First-principles data

ZrO2 in the tetragonal P42/nmc structure with Y replacing 3.12% of the cations and Cl replacing 1.56% of the anions (fully relaxed Zr31YO63Cl supercell, one special quasi-random structure) was studied in r²SCAN+rVV10 (remark: the tetragonal cell is distorted, and is tetragonal only on average), where its volumetric mass density equals 5.981 g/cm³.
Randomly distributed substitutional Zn on Si sites in titanium disilicide (space group Fddd, no. 70) (11.9 defects per 100 lattice sites, i.e. 18% of the Si sublattice) was studied in GGA-PBEsol, where its crystallographic density D_x equals 4.58 g/cm³ and its relative volume difference from the pristine crystal with the same number of sites (uncertain by 0.5 percentage points or more) equals 2.8 %.
Randomly distributed substitutional As on Al sites in aluminum (space group Fm-3m, no. 225) (defect-to-lattice-site ratio 2.9:100) was studied in GGA-PBEsol, where its crystallographic density D_x equals 2.89 g/cm³ and its relative volume difference from the pristine crystal with the same number of sites (uncertain by 0.5 percentage points or more) equals 0.4 %.
Within rev-vdW-DF2, solid Fe(C16H28P)2 (C16H28P has SMILES CCCc1[p-]c(CCC)c(CCC)c1CCC) (type: molecular crystal, space group: P21/c, Z (primitive): 4, model: ordered (actual crystal disordered)) is found to have a mass per unit volume of 1.191 g/cm³ and a length of the unique-axis lattice vector of 17.421 angstrom.
Within GGA-PBEsol, randomly distributed substitutional Nb on Ir sites in iridium (space group Fm-3m, no. 225) (defect-to-lattice-site ratio 12.0:100) is found to have a crystallographic density D_x of 20.7 g/cm³ and a relative volume difference from the pristine crystal with the same number of sites (uncertain by 0.5 percentage points or more) of 2.6 %.
Within r²SCAN+rVV10, wurtzite Zn0.67Mg0.33O with gallium substituted on 4.17% of cation sites and a compensating cation-vacancy concentration of 2.08% of cation sites (fully relaxed Zn29Mg16Ga2O48 supercell, one special quasi-random structure) is found to have a volumetric mass density of 4.719 g/cm³, an effective polar phonon frequency for E ⊥ c of 435 cm^-1 and an effective polar optical phonon frequency parallel to the c axis of 384 cm^-1.
solid Ag3(C5ClF6N2)3 (C5ClF6N2 has SMILES FC(F)(F)c1n[n-]c(C(F)(F)F)c1Cl) (molecular crystal, space group Pbca, 8 formula units per primitive cell, an ordered model of a disordered crystal) was studied in rev-vdW-DF2, where its mass per unit volume equals 2.715 g/cm³, its smallest unit cell dimension equals 13.843 angstrom, its second-smallest lattice parameter, median(a, b, c) equals 15.330 angstrom and its longest cell axis length equals 23.892 angstrom.
Site-exchange disorder in trinickel silicide (space group Pm-3m, no. 221) (Bragg–Williams order parameter 0.74, with 1 for perfect order and 0 for complete disorder, initialized ferromagnetically) was studied in GGA-PBEsol, where its crystallographic density D_x equals 8.11 g/cm³ and its relative volume difference from the pristine crystal with the same number of sites (uncertain by 0.5 percentage points or more) equals 1.0 %.
Within rev-vdW-DF2, solid B3N9Cl6 (SMILES N#[N+]N1[B-](Cl)(Cl)N([N+]#N)[B-](Cl)(Cl)N([N+]#N)[B-]1(Cl)Cl) (molecular crystal in the P21/c structure, primitive cell of 4 formula units) is found to have a mass per unit volume of 1.921 g/cm³, a length of the unique-axis lattice vector of 14.372 angstrom and a lowest zone-center optical phonon frequency of 22 cm^-1.
monoclinic (P21/c) ZrO2 with S on 1.56% of the anion sites (stress-free, Zr32O63S cell) was studied in r²SCAN+rVV10, where its volumetric mass density equals 5.857 g/cm³ and its effective polar optical phonon frequency equals 341 cm^-1.
Randomly distributed substitutional Ti on Al sites in copper dialuminide (space group I4/mcm, no. 140) (11.9 defects per 100 lattice sites, i.e. 18% of the Al sublattice) was studied in GGA-PBEsol, where its crystallographic density D_x equals 4.78 g/cm³ and its relative volume difference from the pristine crystal with the same number of sites (uncertain by 0.5 percentage points or more) equals -0.2 %.
Within rev-vdW-DF2, solid Ru(C15H19)2 (C15H19 has SMILES CC(C)c1c[c-](C(C)C)c2ccccc12) (hypothetical molecular crystal isostructural with its iron counterpart, space group P21/c, 4 formula units per primitive cell) is found to have a mass per unit volume of 1.393 g/cm³ and a length of the unique-axis lattice vector of 9.876 angstrom.